r²SCAN predicts that O3-RhNaO2 has a theoretical density of 6.05 g/cm³ and an E_hull (compound itself excluded from the hull) of -80 meV/atom.
r2SCAN+rVV10 gives MgLa3S4 [Pm-3m, no. 221] a theoretical density of 4.84 g/cm³, an E_hull (compound itself excluded from the hull) of 154 meV/atom, an energy of cohesion of 5.47 eV/atom and a total DOS at the Fermi energy of 0.43 per eV per atom.
r²SCAN predicts that SrBi2O6Te [Cmc2_1, no. 36] has a theoretical density of 7.55 g/cm³, an E_hull (compound itself excluded from the hull) of 23 meV/atom and an energy of cohesion of 4.24 eV/atom.
r²SCAN gives Bi2ReZr3Hf3 [Amm2, no. 38] a theoretical density of 11.54 g/cm³, an E_hull (compound itself excluded from the hull) of 39 meV/atom, an energy of cohesion of 5.68 eV/atom and a total DOS at the Fermi energy of 0.60 per eV per atom.
r²SCAN predicts that Sr3Ra [Fm-3m, no. 225] has a theoretical density of 3.40 g/cm³ and a total DOS at the Fermi energy of 1.21 per eV per atom.
GGA-PBEsol gives SnLiAsTe [Pmn2_1, no. 31] a theoretical density of 4.74 g/cm³.
r2SCAN+rVV10 gives LaCl3 [Pm-3m, no. 221] a theoretical density of 3.97 g/cm³, an E_hull (compound itself excluded from the hull) of 211 meV/atom and an energy of cohesion of 4.70 eV/atom. Experimentally, LaCl3 (P63/m) has a density of 3.86 g/cm³ (single crystal) and a cohesive energy of 4.84 eV per atom (heats of formation).
GGA-PBE gives cubic antiperovskite PbSr3N a theoretical density of 5.44 g/cm³, an E_hull (compound itself excluded from the hull) of -48 meV/atom, an energy of cohesion of 3.20 eV/atom and a total DOS at the Fermi energy of 0.91 per eV per atom.
r2SCAN+rVV10 predicts that ZrCl3 [C2/m] has a theoretical density of 3.22 g/cm³, an E_hull (compound itself excluded from the hull) of 3 meV/atom and an energy of cohesion of 4.59 eV/atom. When ZrCl3 (phase not stated) is measured, the density is 3 g/cm³ (291 K).
rev-vdW-DF2 predicts that BiHfH [P4/nmm, no. 129] has a theoretical density of 11.66 g/cm³, an E_hull (compound itself excluded from the hull) of 24 meV/atom and a total DOS at the Fermi energy of 0.31 per eV per atom.
r²SCAN predicts that Y2Zr3O9 [P-1] has a theoretical density of 5.66 g/cm³, an E_hull (compound itself excluded from the hull) of 7 meV/atom and an energy of cohesion of 7.45 eV/atom.
r²SCAN predicts that Rb2LiSb [P63/mmc] has a theoretical density of 3.25 g/cm³, an E_hull (compound itself excluded from the hull) of 52 meV/atom and an energy of cohesion of 1.96 eV/atom.